{"formula": "Ir4As4TeS3", "sg": "R3", "xc": "MACE-MPA-0+D3(BJ) (machine-learned potential)", "elastic constant C44 [GPa]": 108.9, "Poisson's ratio (Hill average)": 0.275, "longitudinal speed of sound in a polycrystal [km/s]": 5.489, "transverse speed of sound in a polycrystal [km/s]": 3.057, "elastic Debye temperature [K]": 392.8}
{"formula": "SnCu2Sc2", "sg": "P4/mbm", "xc": "PET-MAD-S 1.6 (machine-learned potential)", "elastic constant C44 [GPa]": 57.24, "Poisson's ratio (Hill average)": 0.306, "longitudinal speed of sound in a polycrystal [km/s]": 4.563, "transverse speed of sound in a polycrystal [km/s]": 2.411, "elastic Debye temperature [K]": 306.6}
{"formula": "YScGe", "sg": "I4/mmm", "xc": "PET-OMat-S (machine-learned potential)", "elastic constant C44 [GPa]": 41.33, "Poisson's ratio (Hill average)": 0.230, "longitudinal speed of sound in a polycrystal [km/s]": 5.066, "transverse speed of sound in a polycrystal [km/s]": 3.000, "elastic Debye temperature [K]": 345.8}
{"formula": "beryllium oxide (BeO)", "sg": "Fm-3m", "xc": "DFT-PBEsol", "elastic constant C44 [GPa]": 307.0, "Poisson's ratio (Hill average)": 0.232, "measured": "BeO (P63mc): Poisson's ratio = 0.26 (ceramic, 99.5% BeO)"}
{"formula": "Al2MnCr", "sg": "P4/mmm", "xc": "DFT-HSE06", "remark": "doubtful", "elastic constant C44 [GPa]": 86.05, "Poisson's ratio (Hill average)": -0.024, "longitudinal speed of sound in a polycrystal [km/s]": 5.362, "transverse speed of sound in a polycrystal [km/s]": 3.835, "elastic Debye temperature [K]": 497.4}
{"formula": "Bi2CdS4", "sg": "R-3m", "xc": "PET-MAD-S 1.6+D3(BJ) (machine-learned potential)", "elastic constant C44 [GPa]": 19.47, "Poisson's ratio (Hill average)": 0.270}
{"formula": "Ni5Cd", "sg": "P-62m", "xc": "MACE-MPA-0 (machine-learned potential)", "elastic constant C44 [GPa]": 56.29, "Poisson's ratio (Hill average)": 0.323, "longitudinal speed of sound in a polycrystal [km/s]": 4.627, "transverse speed of sound in a polycrystal [km/s]": 2.364, "elastic Debye temperature [K]": 340.0}
{"formula": "FeKF6", "sg": "R-3", "xc": "PET-OMat-S (machine-learned potential)", "elastic constant C44 [GPa]": 6.32, "Poisson's ratio (Hill average)": 0.337, "longitudinal speed of sound in a polycrystal [km/s]": 3.074, "transverse speed of sound in a polycrystal [km/s]": 1.524, "elastic Debye temperature [K]": 205.5}